Calculated properties

SrCoNiAs₂ (I4̄m2)
functional: r²SCAN
spectral reflectance R(λ) at 450 nm: 30 %
spectral reflectance R(λ) at 550 nm: 40 %
spectral reflectance R(λ) at 633 nm: 52 %
spectral reflectance R(λ) at 650 nm: 53 %

AgPu₂S₄ (Fd3̄m)
functional: r²SCAN+rVV10
spectral reflectance R(λ) at 450 nm: 25 %
spectral reflectance R(λ) at 550 nm: 23 %
spectral reflectance R(λ) at 633 nm: 25 %
spectral reflectance R(λ) at 650 nm: 24 %

LaY₂Pt₂ (P4/mbm)
functional: r²SCAN
spectral reflectance R(λ) at 450 nm: 47 %
spectral reflectance R(λ) at 550 nm: 54 %
spectral reflectance R(λ) at 633 nm: 61 %
spectral reflectance R(λ) at 650 nm: 61 %

SrPd₃O₆ (Cmmm)
functional: r²SCAN
spectral reflectance R(λ) at 450 nm: 40 %
spectral reflectance R(λ) at 550 nm: 42 %
spectral reflectance R(λ) at 633 nm: 41 %
spectral reflectance R(λ) at 650 nm: 41 %

Pt₂AsO₆ (P4₂/mnm)
functional: r²SCAN
spectral reflectance R(λ) at 450 nm: 20 %
spectral reflectance R(λ) at 550 nm: 22 %
spectral reflectance R(λ) at 633 nm: 38 %
spectral reflectance R(λ) at 650 nm: 38 %

MoFeCo₆ (P4/mmm)
functional: r²SCAN
spectral reflectance R(λ) at 450 nm: 64 %
spectral reflectance R(λ) at 550 nm: 67 %
spectral reflectance R(λ) at 633 nm: 68 %
spectral reflectance R(λ) at 650 nm: 69 %

Sc₃Ni₂Ga₉ (Immm)
functional: r²SCAN
spectral reflectance R(λ) at 450 nm: 54 %
spectral reflectance R(λ) at 550 nm: 56 %
spectral reflectance R(λ) at 633 nm: 57 %
spectral reflectance R(λ) at 650 nm: 56 %

Y₃Cu₄Al₇ (C2/m)
functional: r²SCAN
spectral reflectance R(λ) at 450 nm: 48 %
spectral reflectance R(λ) at 550 nm: 55 %
spectral reflectance R(λ) at 633 nm: 59 %
spectral reflectance R(λ) at 650 nm: 60 %

Ca₃Ag₂Al₇ (R3̄m)
functional: r²SCAN
spectral reflectance R(λ) at 450 nm: 59 %
spectral reflectance R(λ) at 550 nm: 59 %
spectral reflectance R(λ) at 633 nm: 61 %
spectral reflectance R(λ) at 650 nm: 61 %

LaHfCuAs₃ (P2₁/m)
functional: r²SCAN
spectral reflectance R(λ) at 450 nm: 41 %
spectral reflectance R(λ) at 550 nm: 39 %
spectral reflectance R(λ) at 633 nm: 43 %
spectral reflectance R(λ) at 650 nm: 43 %

Ta₂WZn (P4/mmm)
functional: r²SCAN
spectral reflectance R(λ) at 450 nm: 52 %
spectral reflectance R(λ) at 550 nm: 55 %
spectral reflectance R(λ) at 633 nm: 60 %
spectral reflectance R(λ) at 650 nm: 60 %

SrPdCuSb2 (P4/nmm)
functional: r²SCAN
spectral reflectance R(λ) at 450 nm: 32 %
spectral reflectance R(λ) at 550 nm: 35 %
spectral reflectance R(λ) at 633 nm: 56 %
spectral reflectance R(λ) at 650 nm: 57 %

Nb₂RhZn (Pmmm)
functional: r²SCAN
spectral reflectance R(λ) at 450 nm: 53 %
spectral reflectance R(λ) at 550 nm: 58 %
spectral reflectance R(λ) at 633 nm: 62 %
spectral reflectance R(λ) at 650 nm: 62 %

BaLaNi₂ (Amm2)
functional: r²SCAN
spectral reflectance R(λ) at 450 nm: 53 %
spectral reflectance R(λ) at 550 nm: 52 %
spectral reflectance R(λ) at 633 nm: 51 %
spectral reflectance R(λ) at 650 nm: 51 %

Ti₂NbV₂B₆ (Cmmm)
functional: r²SCAN
spectral reflectance R(λ) at 450 nm: 47 %
spectral reflectance R(λ) at 550 nm: 52 %
spectral reflectance R(λ) at 633 nm: 53 %
spectral reflectance R(λ) at 650 nm: 53 %

Nb4AuC2Sb (P-6m2)
functional: r²SCAN
spectral reflectance R(λ) at 450 nm: 51 %
spectral reflectance R(λ) at 550 nm: 53 %
spectral reflectance R(λ) at 633 nm: 56 %
spectral reflectance R(λ) at 650 nm: 57 %

Hf6NiGe2 (P-62m)
functional: r²SCAN
spectral reflectance R(λ) at 450 nm: 51 %
spectral reflectance R(λ) at 550 nm: 48 %
spectral reflectance R(λ) at 633 nm: 56 %
spectral reflectance R(λ) at 650 nm: 56 %

MgZr2TiN (P4/mmm)
functional: r²SCAN
spectral reflectance R(λ) at 450 nm: 50 %
spectral reflectance R(λ) at 550 nm: 49 %
spectral reflectance R(λ) at 633 nm: 49 %
spectral reflectance R(λ) at 650 nm: 50 %

Mg12RhIn3 (P4/mmm)
functional: r²SCAN
spectral reflectance R(λ) at 450 nm: 77 %
spectral reflectance R(λ) at 550 nm: 78 %
spectral reflectance R(λ) at 633 nm: 80 %
spectral reflectance R(λ) at 650 nm: 81 %

CaLaAg2 (P4/mmm)
functional: r²SCAN
spectral reflectance R(λ) at 450 nm: 48 %
spectral reflectance R(λ) at 550 nm: 49 %
spectral reflectance R(λ) at 633 nm: 48 %
spectral reflectance R(λ) at 650 nm: 49 %

TiAuZnAl (Pmmm)
functional: r²SCAN
spectral reflectance R(λ) at 450 nm: 41 %
spectral reflectance R(λ) at 550 nm: 48 %
spectral reflectance R(λ) at 633 nm: 52 %
spectral reflectance R(λ) at 650 nm: 53 %

ordered BaAl₂Ge₁.₅Si₀.₅ (P4̄m2)
functional: r²SCAN
spectral reflectance R(λ) at 450 nm: 58 %
spectral reflectance R(λ) at 550 nm: 53 %
spectral reflectance R(λ) at 633 nm: 51 %
spectral reflectance R(λ) at 650 nm: 51 %

Ba₂SbS₃ (Immm)
functional: r²SCAN+rVV10
spectral reflectance R(λ) at 450 nm: 18 %
spectral reflectance R(λ) at 550 nm: 24 %
spectral reflectance R(λ) at 633 nm: 28 %
spectral reflectance R(λ) at 650 nm: 28 %

SrMg₆Sn₆ (Immm)
functional: r²SCAN
spectral reflectance R(λ) at 450 nm: 67 %
spectral reflectance R(λ) at 550 nm: 68 %
spectral reflectance R(λ) at 633 nm: 64 %
spectral reflectance R(λ) at 650 nm: 64 %

Ca₂Ru₂Si₂C (C2/m)
functional: r²SCAN
spectral reflectance R(λ) at 450 nm: 46 %
spectral reflectance R(λ) at 550 nm: 42 %
spectral reflectance R(λ) at 633 nm: 43 %
spectral reflectance R(λ) at 650 nm: 43 %

Ba₂Au₄InSi₃ (P4̄m2)
functional: r²SCAN
spectral reflectance R(λ) at 450 nm: 46 %
spectral reflectance R(λ) at 550 nm: 53 %
spectral reflectance R(λ) at 633 nm: 53 %
spectral reflectance R(λ) at 650 nm: 54 %

Sc₆Rh₅Cu (Immm)
functional: r²SCAN
spectral reflectance R(λ) at 450 nm: 30 %
spectral reflectance R(λ) at 550 nm: 45 %
spectral reflectance R(λ) at 633 nm: 57 %
spectral reflectance R(λ) at 650 nm: 58 %

Zr₄PdCu₃ (Cm)
functional: r²SCAN
spectral reflectance R(λ) at 450 nm: 44 %
spectral reflectance R(λ) at 550 nm: 55 %
spectral reflectance R(λ) at 633 nm: 61 %
spectral reflectance R(λ) at 650 nm: 62 %

Y₂ZnIn₃ (Fmmm)
functional: r²SCAN
spectral reflectance R(λ) at 450 nm: 53 %
spectral reflectance R(λ) at 550 nm: 55 %
spectral reflectance R(λ) at 633 nm: 53 %
spectral reflectance R(λ) at 650 nm: 53 %

SrTiGe3 (P63/mmc)
functional: r²SCAN
spectral reflectance R(λ) at 450 nm: 48 %
spectral reflectance R(λ) at 550 nm: 49 %
spectral reflectance R(λ) at 633 nm: 47 %
spectral reflectance R(λ) at 650 nm: 48 %

Ca₃AuIn₃Si₂ (P6̄2m)
functional: r²SCAN
spectral reflectance R(λ) at 450 nm: 58 %
spectral reflectance R(λ) at 550 nm: 61 %
spectral reflectance R(λ) at 633 nm: 56 %
spectral reflectance R(λ) at 650 nm: 54 %

Y₂Cu₄ZnSi₃ (P4̄m2)
functional: r²SCAN
spectral reflectance R(λ) at 450 nm: 44 %
spectral reflectance R(λ) at 550 nm: 41 %
spectral reflectance R(λ) at 633 nm: 49 %
spectral reflectance R(λ) at 650 nm: 49 %